Simulation summary

[PBE0-D3(BJ) on r²SCAN+rVV10 geometries] amorphous LaAlO3, reaction Al-O + H2 → Al-H + H-O of one molecule with one Al-O bond, lowest found in a search over such bonds (remark: barely checked against measurements; a learned potential made the glass; probably about 0.2 eV too low, to judge by coupled cluster on molecules; the search is unsure in glasses with a metal; the molecule may have easier ways to react; the attacked bond doesn't fully break): TS energy (relative to the isolated molecule and bare glass) = 0.82 eV
[r²SCAN with HSE06 band edges] InAl3P4 in P-43m, cubic, substitutional Er impurity at the Al site (Er_Al), an ordered alloy, in the growth that favours it most, with chemical potentials relative to the elements of -2.9 eV for Er and -0.74 eV for Al (remark: the defect may not keep this charge in a larger cell; the guest's 4f shell is frozen; not checked against measurements): E_f(q = +1, E_F = E_VBM) = 2.28 eV, E_f(q = -1, E_F = E_VBM) = 4.63 eV
[HISS] an O vacancy with added H near the interface of amorphous HfO2 on amorphous SiO2, 5.5 Å into the amorphous SiO2 from interface 1 (remark: one site in one model; not checked against measurements): passivation reaction energy referenced to H2 molecules, with the Fermi level at mid-gap of amorphous HfO2 (negative = exothermic) = 0.14 eV
[r²SCAN] W in place of Al at the NiAl(110)/Ta(110) (bcc) coincidence interface, substituting on the most compressed Al site, one solute atom per 0.70 nm², matched at 2:3 surface cells, rotated by 0°, Ta strained by 0.1% and 0.1% (remark: not checked against measurements; an idealized interface, with no sites tried inside the Ta): bulk-to-segregation-site energy difference for the solute, substitutional in bulk NiAl as reference (negative = exothermic segregation) = -0.09 eV
[r²SCAN+rVV10] layered hexagonal AlN alloyed with In and La (12.5% and 12.5% of the cation sublattice, respectively), flat layers imposed, stress-free, one quasi-random Al36In6La6N48 cell: mean Bader net atomic charge on aluminum = 2.50 e, mean Bader net atomic charge on lanthanum = 1.80 e, mean Bader net atomic charge on indium = 1.59 e, mean Bader net atomic charge on nitrogen = -2.29 e
[HSE06 on r²SCAN geometries] interstitial Ga atom in amorphous hydrogenated silicon carbonitride, a-SiCN:H, containing 21 at.% H, charge +3, Fermi level at mid-gap, mean over cells' lowest sites (remark: not checked against measurements; the glass is a bond-switching model; the guest binds to a flaw of the glass in some cells; the glass settled further in some cells): solution energy (atomic Ga reference) = 0.45 eV
[TASK on r²SCAN geometries] heavily doped AlAs (F-43m) with 3.12% substitution of Al by Mg ([Mg] = 6.8×10²⁰ cm⁻³), periodic array of neutral dopants, at the undoped r2SCAN lattice, no spin-orbit coupling (remark: not checked against measurements): band velocity at the Fermi surface normalized to the undoped band's (corrected for the dopant array's band folding) = 0.94, Bloch spectral weight of the unfolded band at the Fermi level E_F = 84 %, contribution of magnesium orbitals to the band on the Fermi surface (FS) = 1.0 %, projection of the pristine host band onto the atom the dopant replaces, at the Fermi surface = 0.5 %
[RPBE//rev-vdW-DF2] reaction Ir(EtCp)(cod)* → Ir(cyclo[C(CHCH3)CHCHCHCH])(cod)* + H* on Ir(211) precovered with 1.1 (EtCp) per nm², 1.82 nm² cell, cod: 1,5-cyclooctadiene (remark: the layer rearranges into a higher form than its reference, and a lower one may exist; an adsorbate's ring lies on the surface, and has nearly left its metal; the search may have missed a lower arrangement of the layer; the reactant is unbound in this method, so this means little): activation energy from the adsorbed reactant = 0.77 eV